Within rev-vdW-DF2 on r2SCAN+rVV10 geometries, one Ar atom in SiO2 with an amorphous structure (at one cell's lowest site, centred 3.28 Å from the nearest atom of the undisturbed glass, closest contact Ar to O 3.30 Å) (remark: not checked against measurements; a learned potential made the glass) is found to have an energy of solution from the gas phase (negative if energetically favourable) of -0.25 eV.
An O atom (bonded to 3 In and 1 Zn; 3.79 Å from the defect) at an O vacancy holding two H (charge +2; as one H on metal and a hydroxyl; the missing O was bonded to 1 In, 1 Ga and 1 Zn; nearest metals Zn at 1.9 Å, In at 2.1 Å, Ga at 2.7 Å, Zn at 3.4 Å and Zn at 3.4 Å) in low-density amorphous InGaZnO4 (5.53 g/cm³) was studied in LAK on r2SCAN geometries (remark: such values missed their lab check; a learned potential made the glass), where its electric quadrupole coupling constant C_Q of the O-17 nucleus equals 2.08 MHz.
Within r2SCAN+rVV10, a surface Al atom (bonded to 3 O, and to F of the adsorbate; 0.3 Å above the adsorbate-free surface's top heavy atom) beside intact adsorbed XeF2 on bare α-Al2O3(0001) (coverage 0.73 per nm²) (remark: at best metastable, as a reacted form is lower) is found to have a shortest Al-O bond distance of 1.71 angstrom, a longest Al–O bond of 1.74 angstrom and a length of the Al-F bond to the adsorbed species of 1.79 angstrom.
An yttrium-on-cadmium substitution in hawleyite (CdS) was studied in HSE06 + a hydrogenic model with r2SCAN's band mass (remark: this method missed its lab check), where its (+/0) donor level above the valence band equals 2.08 eV and its (+/0) donor level below the conduction band equals 0.03 eV.